Computed values

* CrB-type MnB(001) surface, 13.2 Å film: LDA net magnetization 1.00 μB per atom
* CoNiCu(110) surface [P4mm], 3.5 Å film: HISS net magnetization 0.98 μB per atom
* ScCo4Au [F-43m]: r2SCAN net magnetization 1.04 μB per atom
* MnNiF6(11-20) surface [R-3], 9.9 Å film: HISS net magnetization 0.62 μB per atom
* FeCoPt2(010) surface [Cm], 8.0 Å film: vdW-DF-cx net magnetization 1.41 μB per atom
* MnCoGe(10-10) surface [P63/mmc], 7.0 Å film: PBEsol net magnetization 1.08 μB per atom
* Co2Pt2NiAl, (010) film, about 7 Å thick (on the ordered crystal's own axes), with Fe for the outermost Al: PBEsol net magnetization 1.00 μB per atom
* MnCuGa(11-20) surface [P-6m2], 4.1 Å film: HSE06 net magnetization 1.36 μB per atom
* NiAlS2(110) surface [I-42d], 5.5 Å film: LDA net magnetization 0.24 μB per atom
* Pt5Ni4(110) surface [I4/mmm], 5.7 Å film: r2SCAN net magnetization 0.63 μB per atom
* Tl2RuCl2Br4 [C2/m], (110) surface, 17.0 Å film: PBEsol net magnetization 0.22 μB per atom
* LuCu2O4 [I41/a]: HSE06 net magnetization 0.14 μB per atom